## wurtzite Al0.67Sc0.33N with Be on 8.33% of the cation sites and O on 8.33% of the anion sites, stress-free, one quasi-random Al28Sc16Be4N44O4 cell
PBEsol results
remark: the same calculation in r2SCAN+rVV10 missed its lab check; functionals disagree widely
thickness-mode electromechanical coupling coefficient kt²: 24.7 %

## wurtzite Al0.75Sc0.25N with Be on 4.17% of the cation sites and O on 4.17% of the anion sites, stress-free, one quasi-random Al34Sc12Be2N46O2 cell
r2SCAN results
remark: the same calculation in r2SCAN+rVV10 missed its lab check
thickness-mode electromechanical coupling coefficient kt²: 16.0 %

## wurtzite GaN with Ca on 25% of the cation sites and Si on 25% of the cation sites, stress-free, one quasi-random Ga24Ca12Si12N48 cell
PBEsol results
remark: not checked against measurements
thickness-mode electromechanical coupling coefficient kt²: 5.5 %

## wurtzite ZnO with Se on 8.33% of the anion sites, stress-free, Zn48O44Se4 cell
LDA results
remark: not checked against measurements
thickness-mode electromechanical coupling coefficient kt²: 6.8 %

## wurtzite Al0.75Sc0.25N with Mg on 2.08% of the cation sites and Si on 2.08% of the cation sites, stress-free, one quasi-random Al34Sc12SiMgN48 cell
LDA results
remark: the same calculation in r2SCAN+rVV10 missed its lab check
thickness-mode electromechanical coupling coefficient kt²: 18.3 %

## Ca/Ti co-substituted wurtzite AlN with cation-site fractions of 16.7% Ca and 16.7% Ti, no applied stress, one SQS realization with cell contents Al₃₂Ca₈Ti₈N₄₈
LDA results
remark: the same calculation in r2SCAN+rVV10 missed its lab check
thickness-mode electromechanical coupling coefficient kt²: 10.2 %

## wurtzite AlN with O on 6.25% of the anion sites and compensating vacancies on 2.08% of the cation sites, (0001) film at +3% biaxial strain, Al47N45O3 cell
r2SCAN+rVV10 results
remark: this method missed its lab check
thickness-mode electromechanical coupling coefficient kt²: 15.5 %

## Zn/Hf co-substituted wurtzite AlN with cation-site fractions of 8.33% Zn and 8.33% Hf, (0001) thin film under -1% biaxial strain, one quasirandom Al₄₀Zn₄Hf₄N₄₈ supercell
PBEsol results
remark: the same calculation in r2SCAN+rVV10 missed its lab check
thickness-mode electromechanical coupling coefficient kt²: 7.5 %

## wurtzite AlN with In on 33.3% of the cation sites, (0001) film at -1% biaxial strain, one quasi-random Al32In16N48 cell
PBEsol results
remark: the same calculation in r2SCAN+rVV10 missed its lab check
thickness-mode electromechanical coupling coefficient kt²: 3.9 %

## Mg/Zr co-substituted wurtzite AlN with cation-site fractions of 8.33% Mg and 8.33% Zr, (0001) thin film under +1% biaxial strain, one quasirandom Al₄₀Mg₄Zr₄N₄₈ supercell
r2SCAN+rVV10 results
remark: this method missed its lab check
thickness-mode electromechanical coupling coefficient kt²: 14.3 %

## wurtzite AlN containing 33.3 at.% lutetium relative to total cations, no applied stress, one SQS realization with cell contents Al₃₂Lu₁₆N₄₈
r2SCAN+rVV10 results
remark: this method missed its lab check
thickness-mode electromechanical coupling coefficient kt²: 16.0 %

## wurtzite ZnO with Mg on 66.7% of the cation sites, (0001) film at +2% biaxial strain, one quasi-random Mg32Zn16O48 cell
r2SCAN+rVV10 results
remark: not checked against measurements
thickness-mode electromechanical coupling coefficient kt²: 43.6 %

## Ca/Ti co-substituted wurtzite AlN with cation-site fractions of 16.7% Ca and 16.7% Ti, (0001) thin film under +2% biaxial strain, one quasirandom Al₃₂Ca₈Ti₈N₄₈ supercell
LDA results
remark: the same calculation in r2SCAN+rVV10 missed its lab check
thickness-mode electromechanical coupling coefficient kt²: 18.3 %

## Be/Si co-substituted wurtzite GaN with cation-site fractions of 12.5% Be and 12.5% Si, no applied stress, one SQS realization with cell contents Ga₃₆Be₆Si₆N₄₈
HSE06 results
remark: not checked against measurements
thickness-mode electromechanical coupling coefficient kt²: 0.6 %

## Zn/Ta co-substituted wurtzite GaN with cation-site fractions of 16.7% Zn and 8.33% Ta, no applied stress, one SQS realization with cell contents Ga₃₆Zn₈Ta₄N₄₈
HSE06 results
remark: not checked against measurements
thickness-mode electromechanical coupling coefficient kt²: 2.0 %

## Mg/Si co-substituted wurtzite Al₀.₇₅Sc₀.₂₅N with cation-site fractions of 4.17% Mg and 4.17% Si, no applied stress, one SQS realization with cell contents Al₃₂Sc₁₂Si₂Mg₂N₄₈
HSE06 results
remark: the same calculation in r2SCAN+rVV10 missed its lab check
thickness-mode electromechanical coupling coefficient kt²: 16.6 %

## wurtzite GaN containing 4.17 at.% boron relative to total cations, (0001) thin film under +2% biaxial strain, one quasirandom Ga₄₆B₂N₄₈ supercell
PBEsol results
remark: not checked against measurements
thickness-mode electromechanical coupling coefficient kt²: 2.5 %

## wurtzite Ga0.75Sc0.25N with Gd on 2.08% of the cation sites, stress-free, one quasi-random Ga35Sc12GdN48 cell
HSE06 results
remark: not checked against measurements
thickness-mode electromechanical coupling coefficient kt²: 7.3 %

## Mg/Sn co-substituted wurtzite AlN with cation-site fractions of 4.17% Mg and 4.17% Sn, no applied stress, one SQS realization with cell contents Al₄₄Mg₂Sn₂N₄₈
r2SCAN results
remark: the same calculation in r2SCAN+rVV10 missed its lab check
thickness-mode electromechanical coupling coefficient kt²: 6.8 %

## wurtzite AlN containing 16.7 at.% yttrium relative to total cations, (0001) thin film under 0% biaxial strain, one quasirandom Al₄₀Y₈N₄₈ supercell
r2SCAN+rVV10 results
remark: this method missed its lab check
thickness-mode electromechanical coupling coefficient kt²: 9.9 %

## Ca/Ti co-substituted wurtzite AlN with cation-site fractions of 8.33% Ca and 8.33% Ti, (0001) thin film under +2% biaxial strain, one quasirandom Al₄₀Ca₄Ti₄N₄₈ supercell
r2SCAN+rVV10 results
remark: this method missed its lab check
thickness-mode electromechanical coupling coefficient kt²: 15.4 %

## Be/Sn co-substituted wurtzite GaN with cation-site fractions of 4.17% Be and 4.17% Sn, no applied stress, one SQS realization with cell contents Ga₄₄Be₂Sn₂N₄₈
r2SCAN+rVV10 results
remark: not checked against measurements
thickness-mode electromechanical coupling coefficient kt²: 1.6 %

## Zn/Ti co-substituted wurtzite AlN with cation-site fractions of 8.33% Zn and 8.33% Ti, (0001) thin film under -2% biaxial strain, one quasirandom Al₄₀Zn₄Ti₄N₄₈ supercell
r2SCAN+rVV10 results
remark: this method missed its lab check
thickness-mode electromechanical coupling coefficient kt²: 4.3 %

## Be/Si co-substituted wurtzite AlN with cation-site fractions of 12.5% Be and 12.5% Si, no applied stress, one SQS realization with cell contents Al₃₆Be₆Si₆N₄₈
PBEsol results
remark: the same calculation in r2SCAN+rVV10 missed its lab check
thickness-mode electromechanical coupling coefficient kt²: 5.7 %